Calculated properties

DFT-r2SCAN predicts that an In atom (neighbours O at 2.12, 2.13, 2.14 and 2.14 Å; H at 1.87 Å; nearest metal In at 3.13 Å; 1.87 Å from the defect) at interstitial H (charge -1; as H on metal; nearest metals In at 1.9 Å, In at 2.0 Å, Zn at 2.5 Å, Zn at 2.8 Å and In at 3.0 Å) in amorphous indium zinc oxide with an atomic In:Zn ratio of 2:1 (remark: not checked against measurements; a learned potential made the glass; usually not the lowest form at this charge; without the cell's charged background, about 0.2 eV higher per unit of positive charge; with the core hole its sign may differ) has an In 1s binding energy shift in the initial-state approximation, relative to the In mean in the pristine film of 0.12 eV and an In 1s BE shift (initial state only, same atom, defective minus pristine) of -0.23 eV.

DFT-r2SCAN predicts that an In atom (bonded to 6 O; 3.82 Å from the defect) at an O vacancy (charge 0; the missing O was bonded to 1 In and 2 Zn; nearest metals Zn at 1.6 Å, Zn at 1.6 Å, In at 1.8 Å, In at 3.1 Å and In at 3.6 Å) in amorphous indium zinc oxide with an atomic In:Zn ratio of 5:1 (remark: not checked against measurements; a learned potential made the glass; with the core hole its sign may differ) has an In 1s binding energy shift in the initial-state approximation, relative to the In mean in the pristine film of 0.02 eV and an In 1s BE shift (initial state only, same atom, defective minus pristine) of -0.07 eV.

DFT-r2SCAN gives an In atom (bonded to 5 O; 3.34 Å from the defect) at interstitial H (charge -1; as a hydroxyl; nearest metals In at 2.5 Å, In at 2.7 Å, In at 2.8 Å, In at 3.2 Å and In at 3.3 Å) in amorphous In-Ga-Zn oxide (In:Ga:Zn = 4:1:1) (remark: not checked against measurements; a learned potential made the glass; metals trap two of the electrons, and in HSE06 such forms are almost never as stable as charge +1; includes a lasting rearrangement of the glass; without the cell's charged background, about 0.2 eV higher per unit of positive charge; with the core hole its sign may differ) an In 1s binding energy shift in the initial-state approximation, relative to the In mean in the pristine film of 0.36 eV and an In 1s BE shift (initial state only, same atom, defective minus pristine) of 0.58 eV.

DFT-r2SCAN gives an In atom (bonded to 6 O and 1 H; to 6 O without the defect; 2.32 Å from the defect) at interstitial H (charge -1; as H on metal; nearest metals Ga at 1.5 Å, In at 2.3 Å, Ga at 3.4 Å, Ga at 3.7 Å and Zn at 3.8 Å) in amorphous In-Ga-Zn-O (In:Ga:Zn = 3:2:1) (remark: not checked against measurements; a learned potential made the glass; usually not the lowest form at this charge; includes a lasting rearrangement of the glass; without the cell's charged background, about 0.2 eV higher per unit of positive charge; with the core hole its sign may differ) an In 1s binding energy shift in the initial-state approximation, relative to the In mean in the pristine film of -0.08 eV and an In 1s BE shift (initial state only, same atom, defective minus pristine) of 0.08 eV.

DFT-r2SCAN gives an In atom (bonded to 5 O; 2.88 Å from the defect) at interstitial H (charge -1; as H on metal; nearest metals In at 1.7 Å, In at 2.1 Å, In at 2.9 Å, Ga at 3.0 Å and In at 3.6 Å) in amorphous In-Ga oxide (In:Ga = 3:1) (remark: not checked against measurements; a learned potential made the glass; usually not the lowest form at this charge; includes a lasting rearrangement of the glass; without the cell's charged background, about 0.2 eV higher per unit of positive charge; with the core hole its sign may differ) an In 1s binding energy shift in the initial-state approximation, relative to the In mean in the pristine film of -0.01 eV and an In 1s BE shift (initial state only, same atom, defective minus pristine) of -0.27 eV.

DFT-r2SCAN gives an In atom (bonded to 5 O and 1 H; to 5 O without the defect; 2.29 Å from the defect) at interstitial H (charge -1; as H on metal; nearest metals In at 1.9 Å, In at 2.3 Å, Ga at 3.0 Å, Ga at 3.1 Å and In at 3.2 Å) in amorphous indium gallium oxide with an atomic In:Ga ratio of 2:1 (remark: not checked against measurements; a learned potential made the glass; usually not the lowest form at this charge; without the cell's charged background, about 0.2 eV higher per unit of positive charge; with the core hole its sign may differ) an In 1s binding energy shift in the initial-state approximation, relative to the In mean in the pristine film of 0.35 eV and an In 1s BE shift (initial state only, same atom, defective minus pristine) of -0.23 eV.